First-principles data

DFT (r2SCAN) predicts that Li24CoNb7O28 (P1) has a magnetization M of 0.00 μ_B/atom.
r2SCAN+D4 predicts that Se2 Ta5 (I4/mmm, #139) has an interlayer sliding barrier of 5.92 meV/Å² and an interlayer slip barrier (harder-to-shear interface if there are two) of 5.92 meV/Å².
r2SCAN, against HSE06's band edges predicts that V on Bi's site in Bi2MoO6 (Aea2) has a deepest defect energy level (above the VBM or below the CBM, whichever is closer) of 0.94 eV, a defect emission peak energy of 1.06 eV and a classical capture barrier of 0.23 eV.
r2SCAN+rVV10 predicts that Be1 Te2 Zn1 (P-4m2, #115) has a B0 of 57 GPa.
a hydrogen-like model (on r2SCAN+rVV10's band mass) predicts that silver at an interstitial site in Cd3 Hg1 S4 (P-43m, #215) (remark: a hydrogen-like estimate) has a position of the defect's donor level below E_CBM of 0.01 eV and a deepest defect energy level (above the VBM or below the CBM, whichever is closer) of 0.01 eV.
DFT-PBEsol predicts that L12 scandium trialuminide has a magnetization M of 0.00 μ_B/atom.
r2SCAN+rVV10 predicts that a Cd2 Ge1 P4 Sn1(001) slab (I-4, #82) has a surface energy per unit area of 0.92 J/m2.
HSE06, as a correction to r2SCAN+rVV10 predicts that the (11-1) surface of HgCdO2 (C2/m) has an ionization energy I from DFT-HSE06 of 5.95 eV and a HSE06 electron affinity of 3.99 eV.
DFT (r2SCAN) gives La3 O6 Rh1 (R-3, #148) a ρ of 6.60 g cm⁻³, an E_hull (compound itself excluded from the hull) of 61 meV/atom and a cohesive energy (E_coh) of 6.40 eV per atom.
r2SCAN+rVV10 predicts that Br12 Cu1 La7 (R-3, #148) has a ρ of 4.84 g cm⁻³, an E_hull (compound itself excluded from the hull) of 53 meV/atom, a cohesive energy (E_coh) of 4.41 eV per atom and a total density of states (TDOS) at EF of 0.40 per eV per atom.
DFT (r2SCAN) gives B6 Ge2 O16 Sr3 (P-1, #2) an E_f of -2.69 eV per atom.
DFT (r2SCAN) predicts that a F48 Na8 Ni8 Sc1 Tl7(10-10) slab (P312, #149) (remark: may be polar) has a surface energy per unit area of 0.75 J/m2.